DFT results

crystal; symmetry; case; method; remark; result
C6H16N2O10Te2V2; P-1; electrons; HSE06 + SOC; -; "peak relaxation-time-normalized power factor at 300 K 9.1 ×10¹⁰ W/(m K² s); peak relaxation-time-normalized power factor at 600 K 14 ×10¹⁰ W/(m K² s); peak relaxation-time-normalized power factor at 900 K 16 ×10¹⁰ W/(m K² s)"
InGaS₂; I4/mcm; conduction-band electrons; r²SCAN + SOC; The undoped crystal's own electrons and holes change the coefficient by 10 μV/K or more up to 10¹⁹ per cm³ at 300 K, up to 10²⁰ at 600 K and up to 10²⁰ at 900 K, and the second set's often at heavier doping and lower temperature too. Those values hang on the overlap, and on giving electrons and holes the same relaxation time. r2SCAN can close a real gap. HSE06 gives these bands no gap; "peak relaxation-time-normalized power factor at 300 K 1.7 ×10¹⁰ W/(m K² s); peak relaxation-time-normalized power factor at 600 K 6.6 ×10¹⁰ W/(m K² s); peak relaxation-time-normalized power factor at 900 K 14 ×10¹⁰ W/(m K² s)"
NaTmS₂; R3̄m; hole carriers; r²SCAN + SOC; -; maximum PF/τ at 300 K with a Seebeck coefficient of at least 100 μV/K in magnitude 10 ×10¹⁰ W/(m K² s)
Aurivillius-phase BaBi₂Nb₂O₉; -; hole carriers; r²SCAN + SOC; -; "peak relaxation-time-normalized power factor at 300 K 8.2 ×10¹⁰ W/(m K² s); peak relaxation-time-normalized power factor at 600 K 16 ×10¹⁰ W/(m K² s); peak relaxation-time-normalized power factor at 900 K 24 ×10¹⁰ W/(m K² s)"